Calculated properties

SiGe5N8 [I-4], neutral Ge vacancy (site 2 of 2), 28-atom cell by MS2 => total spin magnetic moment of the cell 4.001 μ_B, maximum atom-resolved spin moment 0.543 μ_B